Compound	Symmetry	Case	Theory	Remark	Result
bare Cu(111) surface	-	surface Cu atom (bonded to 9 Cu, and to F of the adsorbate; 0.1 Å above the adsorbate-free surface's top heavy atom; one of 3 alike) beside intact adsorbed GeF4, surface concentration Γ = 1.14 nm⁻²	r2SCAN ΔSCF on r2SCAN+rVV10 geometries	its lab check passed, but had no case like this; at best metastable, as a reacted form is lower	Cu 2p3/2 core-level binding energy relative to E_F (calibrated against one experimental peak) 932.32 eV; ΔE_B(Cu 2p3/2) relative to the substrate line -0.48 eV; initial-state term of ΔE_B(Cu 2p3/2) relative to the substrate line -0.48 eV; final-state term of ΔE_B(Cu 2p3/2) relative to the substrate peak 0.00 eV
bixbyite In₂O₃	-	Nb-on-In substitution, at the 24d position, 6 × O at ⟨d⟩ = 2.19 Å, dopant-favourable limit of the growth conditions (Δμ_Nb = -2.75 eV, Δμ_In = -0.02 eV, zero = pure element)	r2SCAN with HSE06 band edges + a hydrogenic model with r2SCAN's band mass	not checked against measurements	E_form at the VBM (q = +1) -3.02 eV; E_form at the VBM (q = 0) -0.44 eV
van der Waals stack of 3 GaSe monolayers in AbbA-BccB-CaaC registry	-	site letters run upward through the stack, cations lowercase and anions uppercase	LDA	not checked against measurements; the LDA lacks long-range dispersion	binding energy per pair of adjacent layers 8.89 meV Å⁻²
isolated neutral Pd–Tl diatomic system	-	lowest state found, a positive value means Tl is the positive end of the dipole	scalar-relativistic r2SCAN	-	dipole moment at R = 1.5 Å 1.17 D; dipole moment at R = 1.6 Å 1.16 D; dipole moment at R = 1.8 Å 0.96 D; dipole moment at R = 2 Å 0.77 D; dipole moment at R = 2.2 Å 0.85 D; dipole moment at R = 2.4 Å 1.09 D
amorphous SiO₂ surface model (OH coverage = 4.1 nm⁻²)	-	band of the C-H stretch of CH3 bonded to C (one mode per cell) at the reacting site before the step O-H* + O-Hf(NEtMe)3* → (O)2Hf(NEtMe)2* + HNEtMe (earlier: Hf(NEtMe)4 binds at O-H and loses NEtMe as HNEtMe), computational cell 1.5 nm² in area	GGA-PBEsol	not checked against measurements; one small patch, and a learned potential made the glass; rough, from few k-points	in-plane infrared intensity I_x + I_y per cell 1.6 km/mol
amorphous In-Zn mixed oxide with a molar In-to-Zn ratio of 1:1	-	O atom (bonded to 3 In and 1 Zn; 3.08 Å from the defect) at interstitial H (charge +1; as a hydroxyl; nearest metals In at 2.6 Å, Zn at 2.6 Å, In at 2.7 Å, In at 2.9 Å and In at 3.0 Å)	HSE06 on r2SCAN geometries	such values missed their lab check; a learned potential made the glass; includes a lasting rearrangement of the glass	¹⁷O quadrupole coupling C_Q (eQV_zz/h) 3.05 MHz
α-Al2O3	R-3c	interstitial Rh, net spin 2 μB at charge +1 and 1 μB at charge 0	r²SCAN	such barriers missed their lab check, and real ones can be far lower	Marcus barrier for electron capture in charge state +1 0.01 eV; Marcus-theory energy barrier to hole capture, initial charge 0 0.88 eV
a-InGaZnO (In:Ga:Zn = 1:4:1)	-	In atom (neighbours O at 2.09, 2.11, 2.13, 2.17 and 2.22 Å; nearest metal Ga at 3.08 Å; 2.53 Å from the defect) at an O vacancy (charge +1; the missing O was bonded to 1 In and 3 Ga; nearest metals Ga at 1.8 Å, Ga at 2.1 Å, Ga at 2.5 Å, In at 2.5 Å and Ga at 3.2 Å)	r²SCAN	not checked against measurements; a learned potential made the glass; this method's Ga and In couplings were 30 to 70% too small in two measured radicals; the isotropic part lacks core polarization; this form is never the stable one in HSE06	isotropic part of the ¹¹⁵In hyperfine tensor 22.5 MHz; smallest-magnitude principal value of the ¹¹⁵In hyperfine tensor 21.7 MHz; principal hyperfine parameter A_ii of ¹¹⁵In (second largest in magnitude) 22.6 MHz; ¹¹⁵In HFCC (largest-magnitude principal component) 23.3 MHz
a-InGaZnO (In:Ga:Zn = 2:2:1)	-	Ga atom (bonded to 5 O; 2.78 Å from the defect) at interstitial H (charge -1; as H on metal; nearest metals In at 1.9 Å, In at 2.0 Å, Ga at 2.8 Å, Ga at 3.0 Å and In at 3.3 Å)	HSE06 on r2SCAN geometries	such values missed their lab check; a learned potential made the glass; usually not the lowest form at this charge	C_Q(⁷¹Ga) 14.3 MHz
CHNH* → CNH* + H* on Al/Ir-terminated IrAl(110)	-	-	RPBE//rev-vdW-DF2	not checked against measurements	reaction energy E_rxn, non-interacting separate adsorbates -0.45 eV
anatase cell of 8 TiO₂ units in which lanthanum replaces 2 of the titanium atoms and fluorine replaces 2 of the oxygen atoms	-	lowest-energy arrangement identified, zero stress, space group P-1, ideal anatase cell setting with a ≤ b	LDA	the same calculation in r2SCAN+rVV10 missed its lab check; the anatase cell is partly reconstructed	frequency of the a-polarised soft phonon 154 cm-1; ω_soft (E ∥ b) 77 cm-1; soft phonon frequency for polarization along c 194 cm-1; proportion of the ionic dielectric response along a arising from the soft phonon 0.15; ratio of the soft-mode dielectric strength to the ionic permittivity along b 0.33; Δε_soft/ε_ion along c 0.26
pristine Ru(0001)	-	reaction RuCp2 → C10H9Ru* + H* (by C-H scission; RuCp2 = bis(cyclopentadienyl)ruthenium) at a full inhibitor layer of butylphosphonic acid (bound by BuPO3H2 → PC4H10O3* + ½ H2; 5.7 per nm²), less one molecule per cell,, 1.57 nm² of surface per supercell	rev-vdW-DF2//r2SCAN+rVV10	not checked against measurements; the reference layer relaxed to a lower form	energy of the adsorbed products relative to the separated reactants 1.39 eV